HSE gives a Pd_Ti center in rutile (titanium dioxide) a nearest-neighbour Pd–O distance, charge state -4 of 2.10 angstrom and a distance of the Pd atom from the lattice site, charge -4 of 0.01 angstrom. r²SCAN gives a Pd_i center in baddeleyite (zirconia) a nearest-neighbour Pd–O distance, charge state +4 of 1.97 angstrom, a nearest-neighbour Pd–O distance, charge state +3 of 1.98 angstrom and a nearest-neighbour Pd–O distance, charge state 0 of 2.06 angstrom. r²SCAN gives a Pd_Si center in sinoite (disilicon dinitride oxide) a nearest-neighbour Pd–O distance, charge state -3 of 2.04 angstrom, a distance of the Pd atom from the lattice site, charge -3 of 0.74 angstrom, a nearest-neighbour Pd–O distance, charge state -4 of 2.07 angstrom and a distance of the Pd atom from the lattice site, charge -4 of 0.82 angstrom. DD-RSH-CAM predicts that interstitial Pd in monoclinic HfO2 (space group P21/c) (remark: this charge state isn't settled) has a nearest-neighbour Pd–O distance, charge state +4 of 1.92 angstrom, a nearest-neighbour Pd–O distance, charge state +3 of 1.95 angstrom, a nearest-neighbour Pd–O distance, charge state +2 of 1.97 angstrom, a nearest-neighbour Pd–O distance, charge state +1 of 2.09 angstrom, a nearest-neighbour Pd–O distance, charge state 0 of 2.08 angstrom and a nearest-neighbour Pd–O distance, charge state -2 of 2.13 angstrom.